Calculated properties

Calculations on a (001)-oriented SrTiO3/CaZrO3 perovskite superlattice (repeating sequence of 1 then 1 cation planes, unstressed cell) with HSE06 on r2SCAN+rVV10 geometries (remark: not checked against measurements) yield a relative energy ΔE referenced to 0.5 perovskite SrTiO3 and 0.5 perovskite CaZrO3 of 133.0 meV per formula unit.